formula  symmetry  system  functional  remark  result
amorphous InGaZnO₄ generated with a cooling rate of 3 K/ps  -  Zn atom (bonded to 4 O and 1 H; to 4 O without the defect; 2.01 Å from the defect) at interstitial H (charge -1; as H on metal; nearest metals Ga at 1.6 Å, Zn at 2.0 Å, Zn at 2.4 Å, Ga at 3.1 Å and Zn at 3.1 Å)  HSE06 on r2SCAN geometries  such values missed their lab check; a learned potential made the glass; usually not the lowest form at this charge  C_Q(⁶⁷Zn) -24.4 MHz
amorphous Si₃N₄ film surface with NH₂ and NH site densities of 4.3 and 4.3 nm⁻², respectively  -  bis(ethylcyclopentadienyl)ruthenium adsorbed on a full inhibitor layer of HCOOH (bound by HCOOH + NH2* → CHO2* + NH3; 4.3 per nm²), less one molecule per cell,, surface cell area 1.16 nm²  transition-state theory on rev-vdW-DF2//r2SCAN+rVV10  not checked against measurements; crowded by its periodic images; one patch of a glass that a learned potential made; the slab has a lower form; with estimated vibrations  Arrhenius activation energy for molecular desorption (250 °C) 0.82 eV; 150 °C rate constant for desorption as the intact molecule, as log10(k/s⁻¹) 8.5; 250 °C rate constant for desorption as the intact molecule, as log10(k/s⁻¹) 10.4; 350 °C rate constant for desorption as the intact molecule, as log10(k/s⁻¹) 11.6
Mo(110) with half a monolayer of O adsorbed at three-fold hollows in a (2×1) pattern  -  intact adsorbed NH2, areal coverage of 0.89 per square nanometer  r2SCAN on r2SCAN+rVV10 geometries  -  work function with the adsorbate present 4.80 eV
unsupported 6-cation-layer (001) slab cleaved from ferroelectric o-Hf₀.₅Zr₀.₅O₂ (Pca21)  -  polar axis c, Hf and Zr in alternate planes, 1×2 cell, with 2 × (OH⁻ added on the positive face and H⁺ added on the negative face), doped with 1 Ti for Hf per 53 Å² cell, dopants in the outermost cation layer at the polarization's positive face  r2SCAN on r2SCAN+rVV10 geometries  not checked against measurements  dopant solution energy (rutile TiO₂ consumed, monoclinic HfO₂ formed) -0.673 eV per Ti
reaction Ir(acac)3* → Ir(acac)2* + acac* on Ir(111) precovered with 1.2 acac per nm²  -  1.61 nm² cell, acac: acetylacetonate  optB88-vdW//rev-vdW-DF2  the same calculation in rev-vdW-DF2 missed its lab check on clean surfaces' barriers; the barrier may be far too high, as the path may not begin at the reactant's lowest pose; DFT didn't follow the whole path  E_a from the adsorbed reactant 1.22 eV
Ta₄N₅  No. 87  Co at the N position, lowest-energy inequivalent site, rich limits bounded by the elemental phases or spontaneous vacancy formation, competing compounds not considered  PBEsol on r2SCAN geometries  not checked against measurements  defect formation energy of dissolved Co, Ta-rich chemical potentials, bulk Co reference 1.05 eV; defect formation energy of dissolved Co, N-rich chemical potentials, bulk Co reference 3.32 eV
vacuum-separated HfO₂ (100) slab containing 6 cation layers and constructed from the monoclinic structure (space group P21/c)  -  each face with 2 O exchanged for NH per 27 Å²  HSE06 on r2SCAN+rVV10 geometries  not checked against measurements; sensitive to the arrangement of H; the k-mesh can miss a band edge  E_vac − E_CBM(bulk) averaged over both faces 1.17 eV
polar orthorhombic (Pca21) HfO₂ with C on 3.12% of the cation sites  -  fully relaxed Hf₃₁CO₆₄ supercell, one special quasi-random structure  r2SCAN+rVV10  not checked against measurements  a-axis lattice constant 5.230 Å; unit-cell edge b 5.023 Å; c-axis lattice constant 5.046 Å
diamond (C)  -  vacancy adjacent to H at an interstitial site, charge -2, spin 1/2, about Cs symmetry, nucleus: C with 4 C at 1.53 to 1.55 Å, 2.43 Å from the atom with the most spin, mean of 4 alike  PBEsol on HSE06 geometries  -  isotropic HFCC for ¹³C 19.9 MHz; ¹³C anisotropic hyperfine parameter b (A∥ = a + 2b) 2.55 MHz; spin-up minus spin-down electron count in the atom's Voronoi cell 0.021 electrons
amorphous SiO₂ film with Mo(110) top and bottom electrodes and 1.8 × 10¹⁴ cm⁻² of extra oxygen  -  model's 2 O atoms bonded to three Mo in the amorphous SiO2 in a stack  PBEsol on r2SCAN geometries  atoms' shifts narrowly missed their lab check; one small model of the interface; the stack has a lower, rebuilt form; the shift's zero is unsure by a few tenths of an eV  site-averaged initial-state O 1s XPS shift relative to the mean line 3 to 5.5 Å away from the metal in amorphous SiO₂ 0.42 eV; minimum O 1s initial-state CLS with respect to the average line position 3–5.5 Å from the metal in a-SiO₂ 0.42 eV; highest O 1s binding energy shift in the initial-state approximation, relative to the average binding energy in amorphous SiO₂ at 3–5.5 Å from the metal 0.42 eV
WRh₃  No. 194  (0001)-oriented single crystal, current in the (0001) plane at 90° to [11-20], completely diffuse boundary scattering at the surfaces  r2SCAN + a Boltzmann size-effect model  not checked against measurements; its bulk resistivity comes from a calculation that missed its lab check  resistivity of a 5 nm wide square wire at 295 K 44.1 micro-ohm cm; resistivity of a 10 nm wide square wire at 295 K 34.0 micro-ohm cm; resistivity of a 20 nm wide square wire at 295 K 28.5 micro-ohm cm
the reaction HN(CH3)2* → N(CH3)2* + H* on Si-terminated CoSi2(111)  -  -  RPBE//rev-vdW-DF2  not checked against measurements  ΔE of reaction with adsorbates at infinite separation 0.15 eV
a-GaZnO (Ga:Zn = 5:1)  -  Ga atom (bonded to 4 O at 1.80 to 1.89 Å), undefected host, quenched structure no. 1  LAK on r2SCAN geometries  such values missed their lab check; a learned potential made the glass  NQCC C_Q for Ga-71 9.3 MHz
gaseous Ru(C6H6)(C4H6)  -  name: (benzene)(butadiene)ruthenium  binary-encounter-Bethe (BEB) theory on Hartree-Fock orbitals with an ωB97M-V threshold  not checked against measurements; Hartree-Fock's electronic state may differ from DFT's  total ionization cross section at an incident electron energy of 8 eV 0.329 Å²; total ionization cross section at an incident electron energy of 10 eV 1.23 Å²; total ionization cross section at an incident electron energy of 12 eV 2.83 Å²; total ionization cross section at an incident electron energy of 15 eV 5.85 Å²; total ionization cross section at an incident electron energy of 20 eV 11.5 Å²; total ionization cross section at an incident electron energy of 30 eV 20.0 Å²
hexagonal GaN  -  W at an interstitial site  HSE06  a lower state may be missing; spin-orbit coupling matters here, and is left out; less sure for a partly filled d or f shell; an unsure finite-size correction; the host's gap may be too narrow; this method missed its lab check  (5+/4+) defect level above the top of the valence band 0.30 eV; (5+/4+) defect level below the bottom of the conduction band 2.91 eV
adlayer of RuCp on Ru(10-11)  -  supercell area of 1.59 nm²  optB88-vdW//rev-vdW-DF2  not checked against measurements  adlayer formation energy per adsorbate at 0.6/nm², with bulk Ru, gaseous CH₄ and gaseous H₂ as reference states 4.24 eV; adlayer formation energy per adsorbate at 1.3/nm², with bulk Ru, gaseous CH₄ and gaseous H₂ as reference states 4.25 eV; adlayer formation energy per adsorbate at 1.9/nm², with bulk Ru, gaseous CH₄ and gaseous H₂ as reference states 4.29 eV; adlayer formation energy per adsorbate at 2.5/nm², with bulk Ru, gaseous CH₄ and gaseous H₂ as reference states 4.29 eV; adlayer formation energy per adsorbate at 3.2/nm², with bulk Ru, gaseous CH₄ and gaseous H₂ as reference states 4.42 eV; adlayer formation energy per adsorbate at 3.8/nm², with bulk Ru, gaseous CH₄ and gaseous H₂ as reference states 4.50 eV